DFT results

| crystal | system | theory | remark | result |
|---|---|---|---|---|
| Si(001)-(2×1) surface terminated with hydrogen except at the reaction site | band of the Si-H stretch of SiH2 bonded to two Si (the higher in wavenumber of 2 such; one mode per cell) at the reacting site before the step Cl* + H* → HCl(g) (with both atoms from the first of two neighbouring top atoms that aren't dimerised (SiH-Cl and SiH-H); each site atom also has an outer H), simulation cell of 2.4 nm² | DFT-PBEsol | - | mean bond distance of the stretching bonds 1.499 Å |
| alpha-cristobalite SiO₂ (101) surface carrying 4.9 × 10¹⁴ single silanols/cm² | band of the C-O stretch of CO bonded to Mo (the higher in wavenumber of 2 such; one mode per cell) at the reacting site after the step Mo(CO)6 → Mo(CO)5* + CO, simulation cell of 1.6 nm² | rev-vdW-DF2 | the product may have lower forms | mean bond distance of the stretching bonds 1.158 Å |
| bare Al(111) | band of the Mo-O stretch of O bonded to Mo (one mode per cell) at the reacting site after the step MoOCl4 → MoOCl3* + Cl*, 1.1 nm² cell | r2SCAN+rVV10 | the product may have lower forms | mean bond distance of the stretching bonds 1.669 Å; Cartesian interatomic force constant along the bond 46.7 eV/Å² |
| H-covered Ge(111) | band of the Ge-H stretch of GeH bonded to three Ge (one mode per cell) at the reacting site before the step AsH3(g) + H* → AsH2* + H2(g) (at a surface Ge atom), 1.2 nm² cell | DFT-PBEsol | - | mean bond distance of the stretching bonds 1.553 Å |
| clean Ru(0001) | band of the C-H stretch of CH3 bonded to N (the 4th highest in wavenumber of 5 such; 2 modes per cell) at the reacting site after the step Hf(NMe2)4 → Hf(NMe2)3* + NMe2*, simulation cell of 1.0 nm² | r2SCAN+rVV10 | the product may have lower forms | mean bond distance of the stretching bonds 1.109 Å; Cartesian interatomic force constant along the bond 25.3 eV/Å² |
| β-Si₃N₄(0001) covered with NH₂ (6.0 nm⁻²) and NH (6.0 nm⁻²) | band of the symmetric N-H stretch of weakly hydrogen-bonded NH2 bonded to Si (one mode per cell) at the reacting site after the step N-H* + SiMe3Cl → N-SiMe3* + HCl, simulation cell of 1.5 nm² | r2SCAN+rVV10 | the product may have lower forms | mean bond distance of the stretching bonds 1.010 Å; Cartesian interatomic force constant along the bond 42.1 eV/Å²; hydrogen-bonding distance r(H···N) 2.20 Å |
| OH-terminated α-Al₂O₃(0001) with 15.3 bridging OH nm⁻² | band of the O-H stretch of OH bonded to two Al (the higher in wavenumber of 2 such; 3 modes per cell) at the reacting site before the step O-H* + SiCl4 → O-SiCl3* + HCl, simulation cell of 1.4 nm² | rev-vdW-DF2 | - | mean bond distance of the stretching bonds 0.968 Å |
| AlN(10-10), with one NH2 on each top Al and one H on each top N | band of the N-H stretch of weakly hydrogen-bonded NH bonded to three Al (one mode per cell) at the reacting site after the step N-H* + HfCl4 → N-HfCl3* + HCl, 0.9 nm² cell | HSE06-D3(BJ) | the product may have lower forms | mean bond distance of the stretching bonds 1.024 Å |
| hydroxylated (1̄11) surface of monoclinic HfO₂ with 2.3 terminal OH/nm², 2.3 bridging OH/nm² and 2.3 H₂O/nm² | band of the O-H stretch of hydrogen-bonded OH2 bonded to Hf (3 modes per cell), simulation cell of 1.3 nm² | rev-vdW-DF2 | - | mean bond distance of the stretching bonds 1.025 Å |